Calculated properties

compound & space group & case & functional & remark & result \\
\hline
SrTlO6Br & P312 & on the lattice of SrTlO6I & DFT-PBEsol & doubtful: two programs disagree under PBEsol & hole mass (harmonic mean over directions) 5.474 m_e \\
BaSr2Lu2O6 & I4/mmm & - & WC & - & hole mass (harmonic mean over directions) 1.391 m_e \\
Pb2HgS2Te & Cm & - & DFT-r2SCAN & - & hole mass (harmonic mean over directions) 0.409 m_e; shear modulus (Hill average) 12.74 GPa; Young's modulus (Hill average) 32.50 GPa; Poisson's ratio (Hill average) 0.275; longitudinal speed of sound in a polycrystal 2.351 km/s \\
AlGa3S4I4 & Cm & - & EV93 & - & hole mass (harmonic mean over directions) 0.860 m_e \\
wakefieldite (YVO4) & - & -2% biaxial strain in the (100) plane & SCAN & - & hole mass (harmonic mean over directions) 4.221 m_e \\
CO2 & P4_2/mnm & - & DFT (LDA) & doubtful & hole mass (harmonic mean over directions) 2.762 m_e \\
Gd2Ti2O7 & C2/m & - & DFT-PBEsol & doubtful & hole mass (harmonic mean over directions) 1.274 m_e \\
ordered GaAs0.2Sb0.8 & I-4 & - & TASK & - & hole mass (harmonic mean over directions) 0.091 m_e \\
Li4CdN2 & C2/m & - & DFT-PBEsol & doubtful: it relaxed to a cell whose proportions differ from the given one's by over 8% & hole mass (harmonic mean over directions) 1.163 m_e; shear modulus (Hill average) 42.49 GPa; Young's modulus (Hill average) 105.3 GPa; elastic constant C11 122.4 GPa; elastic constant C12 24.96 GPa \\
SrSc2S4 & I422 & on the lattice of SrAl2S4 & MVS & - & hole mass (harmonic mean over directions) 2.023 m_e \\
RbPbCl3 & R-3c & - & DFT-r2SCAN & - & hole mass (harmonic mean over directions) 0.330 m_e \\
2H-WTe2 & - & at 4 GPa & DFT (LDA) & - & hole mass (harmonic mean over directions) 1.225 m_e; median energy of the optical transitions 3.306 eV \\